[r²SCAN] Mn2MoGa [P4/mmm]: occupation n_4p per Ga atom = 2.6, band center ε_4p − EF of occupied Ga states = -3.51 eV
[r²SCAN+rVV10] Cs2CdBr3Cl [Immm]: occupation n_5p per Cs atom = 6.0, mean energy of the filled cesium 5p states measured from the valence band edge = -6.36 eV, occupation n_4d per Cd atom = 10, mean energy of the filled cadmium 4d states measured from the valence band edge = -6.90 eV, occupation n_4p per Br atom = 5.7, mean energy of the filled bromine 4p states measured from the valence band edge = -0.82 eV
[r²SCAN] CaYGa2 [Amm2]: occupation n_4d per Y atom = 1.9, band center ε_4d − EF of occupied Y states = -1.51 eV, occupation n_4s per Ga atom = 1.2, band center ε_4s − EF of occupied Ga states = -5.96 eV, occupation n_4p per Ga atom = 2.7, band center ε_4p − EF of occupied Ga states = -1.59 eV
[r²SCAN] ordered ScSe0.5S0.5 [P63/mmc]: occupation n_3d per Sc atom = 2.0, band center ε_3d − EF of occupied Sc states = -3.32 eV, occupation n_4p per Se atom = 4.8, band center ε_4p − EF of occupied Se states = -4.73 eV, occupation n_3p per S atom = 4.7, band center ε_3p − EF of occupied S states = -5.88 eV
[r²SCAN+U] V4O3F9 [P1]: occupation n_3d per V atom = 2.9, mean energy of the filled vanadium 3d states measured from the valence band edge = -3.37 eV, occupation n_2p per O atom = 4.6, mean energy of the filled oxygen 2p states measured from the valence band edge = -3.64 eV, occupation n_2p per F atom = 5.6, mean energy of the filled fluorine 2p states measured from the valence band edge = -4.95 eV
[r²SCAN] Sr2Au6Si [Fm-3m]: occupation n_5d per Au atom = 9.8, band center ε_5d − EF of occupied Au states = -4.72 eV, occupation n_3p per Si atom = 3.2, band center ε_3p − EF of occupied Si states = -4.33 eV
[r²SCAN+U] Cs2NpO2F4 [C2/m]: occupation n_5p per Cs atom = 5.9, mean energy of the filled cesium 5p states measured from the valence band edge = -5.91 eV, occupation n_6d per Np atom = 1.5, mean energy of the filled neptunium 6d states measured from the valence band edge = -3.42 eV, occupation n_5f per Np atom = 3.7, mean energy of the filled neptunium 5f states measured from the valence band edge = -1.47 eV
[r²SCAN+rVV10] Cu2CdGeTe3Se [Cm]: occupation n_3d per Cu atom = 9.8, mean energy of the filled copper 3d states measured from the valence band edge = -2.37 eV, occupation n_4d per Cd atom = 10, mean energy of the filled cadmium 4d states measured from the valence band edge = -9.14 eV, occupation n_4s per Ge atom = 1.5, mean energy of the filled germanium 4s states measured from the valence band edge = -9.74 eV